First-principles data

Compound	Symmetry	Method	Remark	Result
hexagonal Al₄FeMo	P6₄22, #181	r2SCAN	-	largest site-resolved magnetic moment 2.34 μB; magnetization 0.27 T; Fermi-level spin polarization magnitude 79 %; energy of the lowest non-ferromagnetic order relative to the ferromagnetic state 59 meV per magnetic atom
triclinic I₅MnTi	P-1, #2	r2SCAN+U+rVV10	the magnetic order is undecided	largest site-resolved magnetic moment 4.60 μB; magnetization 0.28 T; energy of the lowest non-ferromagnetic order relative to the ferromagnetic state 0.0 meV per magnetic atom
monoclinic CrMgO₂	P2/c, #13	PBE	-	largest site-resolved magnetic moment 2.74 μB; magnetization 0.00 T; energy of the lowest non-ferromagnetic order relative to the ferromagnetic state -309 meV per magnetic atom
rhombohedral CoF₆Ge	R-3, #148	r2SCAN	-	largest site-resolved magnetic moment 2.64 μB; magnetization 0.00 T; energy of the lowest non-ferromagnetic order relative to the ferromagnetic state -2 meV per magnetic atom
ThMnCuGe2	P42/mmc	PBE	-	largest site-resolved magnetic moment 2.96 μB; magnetization 0.40 T; Fermi-level spin polarization magnitude 35 %; energy of the lowest non-ferromagnetic order relative to the ferromagnetic state 53 meV per magnetic atom
ThUF9	P422	r2SCAN	the magnetic order is undecided	largest site-resolved magnetic moment 0.87 μB; magnetization 0.08 T; energy of the lowest non-ferromagnetic order relative to the ferromagnetic state 0.1 meV per magnetic atom
tetragonal K₂OsO₄ (potassium osmate(VI))	I4/mmm, #139	r2SCAN	the magnetic order is undecided	largest site-resolved magnetic moment 0.44 μB; magnetization 0.15 T; Fermi-level spin polarization magnitude 73 %; energy of the lowest non-ferromagnetic order relative to the ferromagnetic state 0.0 meV per magnetic atom
half-Heusler MnRuSb	-	r2SCAN	-	largest site-resolved magnetic moment 3.73 μB; magnetization 0.00 T; Fermi-level spin polarization magnitude 0.0 %; energy of the lowest non-ferromagnetic order relative to the ferromagnetic state -161 meV per magnetic atom
NaNiO	I4/mmm	r2SCAN	the magnetic order is undecided	largest site-resolved magnetic moment 0.85 μB; magnetization 0.27 T; Fermi-level spin polarization magnitude 100 %; energy of the lowest non-ferromagnetic order relative to the ferromagnetic state 0.0 meV per magnetic atom
Bi5Mn3Fe3O18	P1	r2SCAN+U	-	largest site-resolved magnetic moment 3.91 μB; magnetization 0.00 T; energy of the lowest non-ferromagnetic order relative to the ferromagnetic state -1 meV per magnetic atom
cubic HNi₈	Fm-3m, #225	r2SCAN	-	largest site-resolved magnetic moment 0.86 μB; magnetization 0.73 T; Fermi-level spin polarization magnitude 79 %; energy of the lowest non-ferromagnetic order relative to the ferromagnetic state 84 meV per magnetic atom
KGd3S5	C2/m	PBE	-	largest site-resolved magnetic moment 6.89 μB; magnetization 0.00 T; energy of the lowest non-ferromagnetic order relative to the ferromagnetic state -5 meV per magnetic atom
monoclinic I₆MnZn₂	P2/c, #13	r2SCAN+U+rVV10	-	largest site-resolved magnetic moment 4.44 μB; magnetization 0.00 T; energy of the lowest non-ferromagnetic order relative to the ferromagnetic state -106 meV per magnetic atom
rhombohedral Na₂NbO₆Ru	R-3, #148	r2SCAN+rVV10	-	largest site-resolved magnetic moment 1.40 μB; magnetization 0.00 T; energy of the lowest non-ferromagnetic order relative to the ferromagnetic state -337 meV per magnetic atom
trigonal Br₇Cr₃Se	P3m1, #156	r2SCAN+rVV10	-	largest site-resolved magnetic moment 2.89 μB; magnetization 0.38 T; energy of the lowest non-ferromagnetic order relative to the ferromagnetic state 2 meV per magnetic atom
monoclinic CrF₇KMo	P2₁/m, #11	PBE	-	largest site-resolved magnetic moment 2.28 μB; magnetization 0.00 T